First-principles data

orthorhombic In₂AlBAs₄ in Amm2
functional: DFT-PBEsol
formation enthalpy: 0.0 eV per atom

hexagonal LaAgSb in P-6m2
functional: rev-vdW-DF2
formation enthalpy: -0.7 eV per atom

rhombohedral TiNb₃Ru in R3m
functional: SCAN
remark: doubtful: it includes the strain energy of another functional's geometry
formation enthalpy: -0.2 eV per atom

monoclinic Rb₄Sn₃GeSb₂Bi₂ in Cm
functional: PET-OMat-S+D3(BJ) (machine-learned potential)
formation enthalpy: -0.3 eV per atom